| crystal | system | theory | remark | result |
|---|---|---|---|---|
| hydroxylated (101) face of α-cristobalite SiO2 with 4.9 OH nm⁻² present as single silanols | band of the symmetric C-H stretch of CH3 bonded to N (4 modes per cell) at the reacting site after the step O-SiMe3* + ZrCp(NMe2)3 → O-Zr(C5H5)(NMe2)2* + SiMe3(NMe2) (earlier: SiMe3(NMe2) binds at O-H and loses NMe2 as HNMe2), 1.6 nm² per periodic cell | rev-vdW-DF2 | such values missed their lab check in r2SCAN+rVV10; the product may have lower forms | harmonic wavenumber (intensity-weighted mean) 2872 cm-1 |
| (0001)-oriented β-Si3N4 with 6.0 NH2 and 6.0 NH surface species per nm² | gain peak (mostly the N-H stretch of weakly hydrogen-bonded NH bonded to two Si) in the infrared difference spectrum (after less before, reacting groups only, field normal to the surface, 20 cm-1 line width) of the step N-H* + N-HfCl3* → (N)2HfCl2* + HCl (earlier: HfCl4 binds at N-H and loses Cl as HCl), 1.5 nm² per periodic cell | r2SCAN+rVV10 | such values missed their lab check in r2SCAN+rVV10; the product may have lower forms | harmonic wavenumber 3437 cm-1 |